First-principles data

formula & symmetry & case & functional & remark & result \\
\hline
InGaZnO4 & P2/m & fluorine in an interstitial position next to fluorine in an interstitial position (F_i–F_i), Ga and Zn ordered in rows, charge -1, spin 1/2, about Cs symmetry, nucleus: O with 2 Ga at 1.91 Å and 1 Zn at 2.24 Å, part of the defect and with the most spin & HSE & this charge is never the stable one & net p spin on the atom (in its PAW sphere) 0.653 electrons \\
reaction Ru(tmm)* → Ru(CH2C(CH)CH2)* + H* on Ru(0001) precovered with 11.8 O per nm² & - & 1.02 nm² cell, tmm: trimethylenemethane & RPBE//rev-vdW-DF2 & the layer rearranges into a higher form than its reference, and a lower one may exist; it binds differently on the clean surface & energy of the transition state less that on the clean surface, both relative to the gas 2.42 eV \\
α-quartz SiO2 & - & silicon-site arsenic (As_Si), spin magnetic moments of 0 and 1 μB in charge states +1 and 0, respectively & DD-r2SCAN & one charge is never the lowest (negative U); such barriers missed their lab check, and real ones can be far lower & classical capture barrier from the configuration-coordinate curves (hole capture at charge 0) 1.67 eV; Marcus capture barrier (hole capture at charge 0) 0.85 eV \\
amorphous HfO2 surface with an OH density of 6.7 nm⁻² & - & reaction [C2H5O]* + Ru(EtCp)2 → EtCp* + [C2H5O]Ru(EtCp) (Ru(EtCp)2 = bis(ethylcyclopentadienyl)ruthenium) at a full inhibitor layer of ethanol (bound by EtOH + OH* → C2H5O* + H2O; 5.9 per nm²), 1.19 nm² periodic slab, gas held at 10 Pa & transition-state theory on HSE06-D3(BJ)//r2SCAN+rVV10 & not checked against measurements; an inhibitor lifts off the surface, over an unknown barrier; from a constrained structure, not a true saddle; one patch of a glass that a learned potential made; the final products' energy is unknown; with estimated vibrations & log10 of the net rate per site in s⁻¹, ignoring competing reactions (150 °C) -54.1; log10 of the net rate per site in s⁻¹, ignoring competing reactions (250 °C) -44.1; log10 of the net rate per site in s⁻¹, ignoring competing reactions (350 °C) -37.3 \\
CH2CH adsorbed on Ni-terminated δ-Ni2Si(100) (axes b < a < c) & - & - & r2SCAN+rVV10//rev-vdW-DF2 & the same calculation in rev-vdW-DF2 missed its lab check & formation energy (against CH4(g) and H2(g)) 1.87 eV \\
Si-I & - & carbon in an interstitial position (C_i), charge +1, spin 1/2, about C2v symmetry, nucleus: Si with 4 Si at 2.34 to 2.36 Å, 5.32 Å from the atom with the most spin, mean of 4 alike & HSE & the isotropic part lacks core polarization & isotropic ²⁹Si hyperfine coupling a -7.86 MHz; axial ²⁹Si hyperfine coupling b (A∥ = a + 2b) -1.41 MHz \\